Simulation summary

TiV₂MoO₈ [P1̄]; RPBE; calculated band gap Eg 0.0 eV
FeNiZnSn [P4mm]; WC; electronic density of states near the Fermi level (within about 0.2 eV) 0.780 states/eV per atom; Fermi velocity averaged over the Fermi surface 2.903 10⁵ m/s; spin polarization P close to the Fermi level -53.79 %; max. atomic spin moment ms 2.460 Bohr magnetons
H₂Cd₂O₂BrCl [P3m1], (112̄0) face, 5.5 Å thick film; DFT-PBEsol; conduction band minimum below the vacuum level 4.2 eV
alpha-PbO2-type germania; SCAN (remark: doubtful: it includes the strain energy of another functional's geometry); formation enthalpy -1.8 eV/atom; vs lab value: GeO2 (phase not stated): formation enthalpy -536.8 kJ/mol, or -1.855 eV/atom (298 K)